{"formula": "amorphous Si3N4 with 4.3 NH2 and 4.3 NH per nm²", "case": "reaction Hacac → acac* + H* (by O-H scission, opening one of the surface's Si-N bonds; Hacac = acetylacetone (enol)), 1.16 nm² cell, gas at 10 Pa", "xc": "transition-state theory on rev-vdW-DF2//r2SCAN+rVV10", "remark": "this method missed its lab check on sticking probabilities; its edge-sharing tetrahedra may be unusually reactive; one patch of a glass that a learned potential made; the product can fall back, so it assumes a further step that takes 1 s; the slab has a lower form; with estimated vibrations", "log10 of the net rate per site in s⁻¹, ignoring competing reactions (150 °C)": -8.7, "log10 of the net rate per site in s⁻¹, ignoring competing reactions (250 °C)": -9.9, "log10 of the net rate per site in s⁻¹, ignoring competing reactions (350 °C)": -10.6, "log10 of the net rate per site in s⁻¹, ignoring competing reactions (450 °C)": -11.2}
{"formula": "amorphous In-Zn mixed oxide with a molar In-to-Zn ratio of 1:2", "case": "Zn atom (bonded to 4 O; 2.52 Å from the defect) (the higher in coupling of 2 such) at interstitial H (charge -1; as a hydroxyl; nearest metals Zn at 2.5 Å, Zn at 2.5 Å, In at 2.5 Å, Zn at 2.6 Å and Zn at 2.8 Å)", "xc": "r2SCAN", "remark": "such values missed their lab check; a learned potential made the glass; metals trap two of the electrons, and in HSE06 such forms are almost never as stable as charge +1; the sign means little, as η is near 1", "quadrupole coupling C_Q of ⁶⁷Zn [MHz]": 13.2, "field-gradient asymmetry η": 0.92}
{"formula": "a free-standing (-101) film of 5 cation layers cut from monoclinic (P21/c) Hf0.5Zr0.5O2", "case": "Hf and Zr in alternate planes, bare", "xc": "r2SCAN+rVV10", "remark": "not checked against measurements; the k-mesh can miss a band edge", "electron affinity (from the bulk band edge, face with the higher vacuum level) [eV]": 2.84, "electron affinity (from the bulk band edge, face with the lower vacuum level) [eV]": 2.79}
{"formula": "OH⁻-mediated Si–N bond breaking in the Si(NH2)2F-NHSiH3 cluster model of silicon nitride in water", "case": "2 further explicit waters, etchant at 1 mol/L, associative path", "xc": "LC-ωPBE-D3(BJ)/SMD//B3LYP-D4", "remark": "this method missed its lab check", "Gibbs energy of the reactant complex relative to the separated reactants (25 °C) [kJ/mol]": 31.3, "Gibbs energy of the first transition state relative to the separated reactants (Si-O forms and H transfer, 25 °C) [kJ/mol]": 57.3, "Gibbs energy of the first intermediate relative to the separated reactants (adduct, 25 °C) [kJ/mol]": -8.7, "Gibbs energy of the second transition state relative to the separated reactants (H transfer, 25 °C) [kJ/mol]": 24.5, "Gibbs energy of the second intermediate relative to the separated reactants (adduct, 25 °C) [kJ/mol]": 23.9, "Gibbs energy of the third transition state relative to the separated reactants (Si-N breaks and H transfer, 25 °C) [kJ/mol]": 27.1}
{"formula": "GaN:In (4.17 cat%), layered hexagonal structure with the layers fixed flat", "case": "stress-free, one quasi-random Ga46In2N48 cell", "xc": "LDA", "remark": "not checked against measurements", "lattice constant a [Å]": 3.294, "lattice constant c [Å]": 4.694}
{"formula": "near-interface V_O at the cation-terminated In0.5Ga0.5As(001)/Al2O3 interface", "case": "0.1 Å into the In0.5Ga0.5As from interface 1, the upper cation-terminated (001) face of In0.5Ga0.5As against Al2O3, total charge +2, reaction: H in the O vacancy + H on a nearby anion → the vacancy + H2", "xc": "r2SCAN + harmonic transition-state theory", "remark": "one path at one site in one model; only H's modes are counted, with one too many at the saddle; no tunnelling; not checked against measurements", "kinetic isotope effect on the forward rate, hydrogen over deuterium (at 125 °C)": 2.1, "kinetic isotope effect on the forward rate, hydrogen over deuterium (at 400 °C)": 1.5}
{"formula": "Σ33 (714)[11-2] symmetric tilt grain boundary in diamond-cubic Si", "xc": "r2SCAN", "remark": "not checked against measurements; may depend on the cell's size", "grain boundary energy [J/m²]": 0.602, "excess volume per area [Å]": 0.06}
{"formula": "bare Ta(110)", "case": "Ru atom (in C8H10O2Ru; bonded to 6 C, and to Ta of the surface) of the adsorbed product of the step Ru(dmbd)(CO)3 → Ru(dmbd)(CO)2* + CO* (dmbd = 2,3-dimethylbutadiene), coverage 0.81 per nm²", "xc": "RPBE ΔSCF on r2SCAN+rVV10 geometries", "remark": "its lab check passed, but had no case like this; its calibration, in a metal, may not carry over; the product may have lower forms; less sure for a transition metal in a compound", "core-level Ru 3d5/2 binding energy (from the Fermi level, calibrated to one measured line) [eV]": 280.22}
{"formula": "fluorinated α-Al2O3(0001) with 15.3×10¹⁴ F/cm²", "case": "reaction Al(NMe2)* + F* + HNMe2(g) → Al(NMe2)2* + HF(g) at a top Al atom (originally bonded to 3 O and 3 F), 1.37 nm² cell", "xc": "rev-vdW-DF2//r2SCAN+rVV10", "remark": "not checked against measurements; a state may be metastable", "reaction energy of the ligand's uptake [eV]": 2.27}
{"formula": "amorphous SiO2 with 4.1 OH per nm²", "case": "reaction O-H* + Ru(PhEt)(Et-chd) → O-Ru(PhEt)(Et-chd·H)* (Ru(PhEt)(Et-chd) = (1-ethyl-1,4-cyclohexadiene)(ethylbenzene)ruthenium) at a full inhibitor layer of acetic acid (bound by AcOH + OH* → C2H3O2* + H2O; 3.4 per nm²), 1.45 nm² cell, gas at 10 Pa", "xc": "transition-state theory on HSE06-D3(BJ)//r2SCAN+rVV10", "remark": "not checked against measurements; a spectator ligand has slipped on or left its metal; an unconfirmed saddle; one patch of a glass that a learned potential made; the slab has a lower form; with estimated vibrations", "log10 of the rate constant of the reaction from the adsorbed state in s⁻¹ (250 °C)": -16.1}
{"formula": "amorphous In-Ga-Zn-O (In:Ga:Zn = 3:1:2)", "case": "O atom (bonded to 2 In and 2 Zn at 1.92 to 2.23 Å), defect-free, quenched sample 2", "xc": "HSE06 on r2SCAN geometries", "remark": "such values missed their lab check; a learned potential made the glass", "quadrupole coupling C_Q of ¹⁷O [MHz]": -1.87}
{"formula": "bcc Mo(110)/Cl (3.6 atoms/nm²)/bcc Mo(110) interface", "case": "listed from the bottom up, close-packed rows parallel", "xc": "r2SCAN", "remark": "an idealized interface", "net Bader charge per area of the Cl [e/nm²]": -2.8}